Ir at an Ru site in a-Ru₅₀Ta₅₀, site-averaged by PBEsol on r2SCAN geometries (remark: not checked against measurements; a learned potential made the glass; only 2 sites gave a value; sites were chosen for an easy hop of the host's atom) → binding energy of the solute–V_Ru pair at neighbouring sites (positive = bound) 0.09 eV, ΔE‡ for the hop into a neighboring Ru vacancy 0.91 eV
diamond (carbon), substitutional zirconium, chemical potentials referenced to the elemental phases by rev-vdW-DF2 with HSE06 band edges (remark: not converged with the cell's size; not checked against measurements) → E_form (E_F at midgap) 13.41 eV, most stable charge state with the Fermi level at midgap 0.00 e
C₂F₆/α-cristobalite SiO₂(101), single-silanol density 4.9 nm⁻², 0.61 intact molecules per nm² by r2SCAN+rVV10 → adsorption-induced deformation energy of the surface 0.00 eV, deformation energy of the adsorbate 0.00 eV, interaction energy of adsorbate and substrate frozen in their adsorbed geometries -0.32 eV, change in nonlocal dispersion energy on adsorption -0.23 eV
pristine Ru(0001), reaction [C6H5N]H* + HfCpCl3 → [C6H5N]Hf(C5H5)Cl2* + HCl (HfCpCl3 = trichloro(cyclopentadienyl)hafnium) at a full inhibitor layer of aniline (bound by aniline → C6H6N* + ½ H2; 1.9 per nm²), at a gas pressure of 10 Pa, in a 1.57 nm² simulation cell by transition-state theory on r2SCAN+rVV10 (remark: not checked against measurements; a higher saddle may lie on the way; from a constrained structure, not a true saddle; other bonds change too; the true top may be higher; with estimated vibrations) → lg(r_net / s⁻¹) per site, competing pathways excluded, T = 150 °C -8.2, lg(r_net / s⁻¹) per site, competing pathways excluded, T = 250 °C -4.1, lg(r_net / s⁻¹) per site, competing pathways excluded, T = 350 °C -1.4
Ta(NH)Br₄* → TaBr₄* + NH* on the N-terminated ε-TaN(101̄1) surface by r2SCAN+rVV10//rev-vdW-DF2 (remark: the same calculation in rev-vdW-DF2 missed its lab check; the barrier may be too low, as DFT didn't follow the whole path) → activation barrier relative to the adsorbed reactant 1.13 eV
a free-standing (010) film of 4 cation layers cut from polar orthorhombic (Pca21) Hf0.5Zr0.5O2, polar axis c, Hf and Zr in alternate planes, in-plane lattice relaxed, with areas as cut, bare by r2SCAN+rVV10 (remark: not checked against measurements) → mean cation Bader charge Q_B in cation layer 1 from the surface, averaged over the upper and lower faces 2.58 e, mean cation Bader charge Q_B in cation layer 2 from the surface, averaged over the upper and lower faces 2.66 e
bare W(110) surface, C atom (in C2H6N; bonded to 3 H and N; one of 2 alike) of the adsorbed product of the step Hf(NMe2)4 → Hf(NMe2)3* + NMe2*, adsorption density 0.88 nm⁻² by RPBE ΔSCF on r2SCAN+rVV10 geometries (remark: not checked against measurements; the product may have lower forms) → work-function-corrected C 1s BE shift (adsorbate-free surface Φ added) relative to C bonded to 3 H and N in gas-phase TDMAHf -0.92 eV
amorphous InGaZnO4, O atom (bonded to 2 In and 1 Ga; 3.86 Å from the defect) at an O vacancy holding two H (charge +2; as one H on metal and a hydroxyl; the missing O was bonded to 2 Ga and 1 Zn; nearest metals Ga at 1.8 Å, Ga at 1.9 Å, Zn at 2.5 Å, Zn at 3.9 Å and Ga at 3.9 Å) by LAK on r2SCAN geometries (remark: such values missed their lab check; a learned potential made the glass) → ¹⁷O quadrupolar coupling constant C_Q 4.99 MHz
amorphous indium gallium zinc oxide with an atomic ratio of In:Ga:Zn = 1:1:4, O atom (bonded to 1 In, 1 Ga and 2 Zn; 2.67 Å from the defect) at interstitial H (charge +1; as a hydroxyl; nearest metals Zn at 2.4 Å, Ga at 2.5 Å, Zn at 2.7 Å, Zn at 2.7 Å and Zn at 2.7 Å) by LAK on r2SCAN geometries (remark: such values missed their lab check; a learned potential made the glass; includes a lasting rearrangement of the glass) → ¹⁷O quadrupolar coupling constant C_Q 3.29 MHz
4H-silicon carbide, pair made of a vacancy on the silicon sublattice and a phosphorus substitutional on silicon, 4H polytype, charge -2, spin 1/2, on the hexagonal site of Si and the quasi-cubic site of Si, about C1 symmetry, nucleus: P with 4 C at 1.70 to 1.85 Å, part of the defect, 3.73 Å from the atom with the most spin by PBEsol on HSE06 geometries (remark: the isotropic part lacks core polarization; in a test radical the isotropic part was over 25% off the all-electron value) → ³¹P Fermi contact hyperfine constant -3.28 MHz, ³¹P anisotropic hyperfine coupling constant b (A∥ = a + 2b) 0.37 MHz
atomically smooth, adsorbate-free Ti-terminated TiSi(100) with the FeB structure, terminated with the top layer 0.86 Å above the next ((Si)) layer, (1×1) surface cell by PBEsol + Boltzmann transport (remark: the same calculation in r2SCAN missed its lab check on pure metals) → 1 - p (0 for a specular surface) 0.258, thickness-normalized surface resistivity contribution, Δρ·t per surface, thick film, current-direction average 14.08 μΩ cm nm, (ρ − ρ_bulk)·d per surface of a thick film, current parallel to [010] 14.86 μΩ cm nm, (ρ − ρ_bulk)·d per surface of a thick film, current parallel to [001] 13.32 μΩ cm nm, pre-relaxation diffuseness 1 - p of electron scattering (0 if perfectly specular) 0.206, surface-scattering contribution to the resistivity–thickness product per surface, thick-film limit, for fully diffuse scattering (p = 0) 54.54 μΩ cm nm
Y-substituted polar orthorhombic Hf₀.₅Zr₀.₅O₂ with Y on 6.25% of cation sites and 1.56% of the O sites vacant to compensate it, (111) film, 0% biaxial strain, one Hf₁₅Zr₁₅Y₂O₆₃ SQS, lowest-barrier unconstrained switching path found, 32 f.u. by r2SCAN meta-GGA (remark: not checked against measurements) → polarization reversal barrier 41.4 meV per formula unit
a-Si₃N₄ with 4.3 NH₂/nm² and 4.3 NH/nm², reaction CH3O3S* + H2 → MeSO3H + H* at a full inhibitor layer of methanesulfonic acid (bound by MeSO3H + NH2* → CH3SO3* + NH3; 3.4 per nm²), slab cell with a surface area of 1.16 nm² by HSE06-D3(BJ)//r2SCAN+rVV10 (remark: r2SCAN+rVV10 missed its lab check on layers' densities and losses; its edge-sharing tetrahedra may be unusually reactive; one patch of a glass that a learned potential made; the slab has a lower form) → energy barrier with respect to the adsorbed state 2.09 eV, apparent barrier (transition state vs. separated reactants) 2.01 eV, E(adsorbed products) − E(separated reactants) 0.87 eV, ΔE_r for non-interacting reactants going to non-interacting products 1.61 eV, energy of desorption of the volatile product 0.75 eV
the second transition state in the aqueous cleavage of the Si-F bond of SiF3-F by NH3, 3 further explicit waters, etchant at 1 mol/L, associative path; at this point: 2 H transfers by ωB97M-V/SMD//B3LYP-D4 → Si-F WBO (bond to leaving group) 0.56, partial charge on the central Si from IAO population analysis 2.08 e, IAO charge on the leaving F -0.63 e
Si(001)-2×1 with all other surface sites capped by H, band of the bend of GeH bonded to Ge and two Si (the higher in wavenumber of 2 such; one mode per cell) at the reacting site after the step H2O(g) → OH* + H* (at the two atoms of one dimer (bare Ge and bare Ge)), A_cell = 2.4 nm² by DFT (PBEsol) (remark: the product may have lower forms) → harmonic frequency ω 541 cm-1
beta-gallium(III) oxide, pair made of a nitrogen substitutional on oxygen and a carbon substitutional on oxygen, charge +3, on the O site with 3 Ga at 1.84 to 1.94 Å, atom: C with 1 N at 1.29 Å, 1 O at 1.38 Å and 1 Ga at 2.05 Å, part of the defect by r2SCAN ΔSCF (remark: such values missed their lab check; less sure, as charge may have moved towards the hole) → ΔE_B(C 1s) relative to C_i (q = +4) -4.09 eV, final-state contribution to the C 1s core-level shift relative to interstitial C in charge state +4 -0.67 eV
monoclinic HfO2 (P21/c), Te on O's site, on the O site with 4 Hf neighbours at a mean 2.20 Å, net spin 1 μB at charge +5 and 0 μB at charge +4, in a metastable form at charge +4 by HISS (remark: it has rearranged away from the named sites; one charge is never the lowest (negative U); an unsure charge correction; the host also self-traps holes; such values missed their lab check) → emission FWHM at 0 K for hole capture in charge state +4 0.45 eV
hydroxyl-terminated α-Al₂O₃(0001) at a bridging OH coverage of 15.3 nm⁻², C atom (in C6H15O3Si; bonded to 2 H, O and C; one of 3 alike) of the adsorbed product of the step O-H* + Si(OEt)4 → O-Si(OEt)3* + EtOH, adsorption density 0.73 nm⁻² by r2SCAN+rVV10 (remark: the product may have lower forms) → min. C-H bond distance 1.09 Å, C-H bond length (max) 1.10 Å, d(C–O) 1.43 Å, r(C-C) 1.51 Å, height relative to the topmost heavy atom of the surface before adsorption 3.0 Å
thermal ALD of RuSi on Ru/Si-terminated CsCl-type RuSi(110) from Ru(acac)2(CO)2, then Si3H8, doses: 10 Pa for 2 s then 100 Pa for 10 s, with 5 s purges, acac: acetylacetonate by a mean-field microkinetic model on optB88-vdW//rev-vdW-DF2 (worse than guessing on published processes) (remark: this model missed its lab check; the model has no sink for the precursor's carbon, so any that stays limits growth; saturation is unsure, as dense layers rebuild the surface; no growth of RuSi, with solid SiO2 favoured; that may be false, as this functional puts deposition too far uphill) → net Ru growth per cycle at 400 °C 0.00 atoms/nm², net Si growth per cycle at 400 °C 0.00 atoms/nm²
interstitial hydrogen near the interfaces of SiO₂ on the polar basal faces of 4H-SiC, 1.2 Å into the amorphous SiO2 from interface 1, the Si face, (0001), of 4H-SiC against SiO2, bonded to 1 C at charge +2, bonded to 1 Si at charge -1 by HSE06 hybrid DFT (remark: one site in one model; includes a wider rearrangement of the stack; this method missed its lab check; includes rebonding) → vertical transition level for charge 0 to -1 above the VBM of 4H-SiC 3.44 eV, energy gained by relaxing the defect in charge state -1 from the geometry of charge state 0 0.66 eV, vertical transition level for charge -1 to 0 above the VBM of 4H-SiC 0.70 eV, energy gained by relaxing the defect in charge state 0 from the geometry of charge state -1 2.09 eV, configuration-coordinate difference ΔQ between the 0 and -1 charge states 3.8 amu^½ Å
gas-phase dissociative ionization e⁻ + MnMe(CO)2 → Mn(CO)2⁺ + CH3 + 2 e⁻ by ωB97M-V//ωB97X-D3(BJ) (remark: not checked against measurements) → thermochemical threshold at 0 K 8.61 eV
crystalline Si(110) with a nitrided SiO₂ overlayer, Si atom (bonded to 3 O at 1.60 to 1.62 Å and 1 N at 1.72 Å; 0.9 Å into the amorphous SiO2 from the interface) in a stack by PBEsol ΔSCF on HSE06 geometries (remark: atoms' shifts narrowly missed their lab check; one small model of the interface; the frozen core made Si's shifts 12% too large in test molecules; includes this model's interface dipole) → Si 2p core-electron binding energy shift (ΔCEBE), with the average inside the silicon set to zero 2.65 eV, initial-state Si 2p CLS (vs. Si interior average) 1.05 eV, ΔBE(Si 2p) from final-state screening (vs. silicon interior average) 1.60 eV
gas-phase dissociative electron attachment e⁻ + SiH3(nBu) → SiH3⁻ + nBu by r2SCAN-D4//ωB97X-D3(BJ) (remark: not checked against measurements) → thermochemical threshold at 0 K 2.00 eV
interface between two C11b WSi₂(110) slabs with an interlayer of 15.5 O atoms per nm², stacking from bottom to top, close-packed rows parallel by r2SCAN meta-GGA (remark: this method missed its lab check; an idealized interface; the parted faces rebuild; a lower structure may exist) → work of separation for the easiest cleavage plane 1.75 J/m²